Within r2SCAN on r2SCAN+rVV10 geometries, an unsupported 2-cation-layer (001) slab cleaved from ferroelectric o-Hf$_{0.5}$Zr$_{0.5}$O$_2$ (Pca21) (polarized along c, alternating planes of hafnium and zirconium, F⁻ attached to the positive face and fluorine substituted for oxygen on the negative face, 1 of each per 26 Å²) (remark: not checked against measurements; it may have no barrier to the lower form; rough, as the bare film leaves this phase; only metastable) is found to have a formation energy per surface charge pair from the bare film and HF, with H$_2$O as byproduct (negative values are favorable) of -1.483 eV.
Within r2SCAN+rVV10, a free-standing (011) film of 8 cation layers cut from polar orthorhombic (Pca21) HfO2 (polar axis c, with 1 × (O replaced by N on the positive face and O replaced by F on the negative face) per 37 Å² cell) (remark: not checked against measurements; rough, as the bare film leaves this phase) is found to have an energy change from the bare film (per pair of charges put on the faces, taking up HF and NH3 and giving off H2O, negative if favorable) of 1.560 eV.
a free-standing (001) film of 6 cation layers cut from polar orthorhombic (Pca21) ZrO2 (polar axis c, with 1 × (Cl⁻ added on the positive face and H⁺ added on the negative face) per 27 Å² cell) was studied in r2SCAN on r2SCAN+rVV10 geometries (remark: not checked against measurements; rough, as the bare film leaves this phase), where its HCl adsorption energy per pair of charges placed on the faces, relative to the clean slab (negative if exothermic) equals -1.564 eV.